Simulation summary

Within LDA, orthorhombic TiSi (titanium monosilicide) (space group Cmmm, no. 65) is found to have a frequency of the lowest Γ-point optical mode (negative values denote imaginary frequencies) of 147.1 1/cm. Within PBE, wurtzite CdS (space group P63mc) (+0.8% biaxial strain in the (0001) plane) is found to have a frequency of the lowest Γ-point optical mode (negative values denote imaginary frequencies) of 43.72 1/cm. Within PBE, rhombohedral GaYN2 (space group R-3m, no. 166) is found to have a frequency of the lowest Γ-point optical mode (negative values denote imaginary frequencies) of 79.10 1/cm, an average ε_∞ of 9.143 and a mean long-wavelength refractive index of 3.024. Within MACE-MPA-0 (machine-learned potential), hexagonal CSiO4 (space group P-6m2, no. 187) is found to have a frequency of the lowest Γ-point optical mode (negative values denote imaginary frequencies) of -292.2 1/cm.